Calculated properties

TlFeHf2F11 in C2/m by PBE+U → largest spin moment on one atom 3.810 μB
Eu2Fe17B3 (europium iron boride) in R-3m by PBE+U → largest spin moment on one atom 6.730 μB
Sr3CrGaO6 (strontium chromium gallium oxide) in R-3c by PBE+U → largest spin moment on one atom 2.900 μB
Li2FeP2S6 in P312, +0.5% biaxial strain in the (0001) plane by PBEsol → largest spin moment on one atom 3.227 μB, energy relative to the unstrained cell 0.322 meV/atom, mean in-plane stress, positive in tension 0.674 GPa
NaLi2Mn6O12 (sodium lithium manganese oxide) in P-3 by r²SCAN → largest spin moment on one atom 3.450 μB
Li2CoMn3O8 (lithium cobalt manganese oxide) in R3m, -1% biaxial strain in the (0001) plane by PBEsol+U → largest spin moment on one atom 3.007 μB
YGdO3 in P3m1, +2% uniaxial strain along [1-100] by PBEsol → largest spin moment on one atom 6.774 μB, energy relative to the unstrained cell 1.349 meV/atom, uniaxial stress, positive in tension 1.460 GPa
CsRbMnCl4 (cesium rubidium manganese chloride) in I4mm, spins ferromagnetic by PBEsol → largest spin moment on one atom 4.467 μB